{"compound": "trigonal ordered TaGe0.25Si1.75", "space_group": "P3212", "method": "r²SCAN, from the Fermi surface", "mean free-carrier plasma frequency ωpl [eV]": 3.12}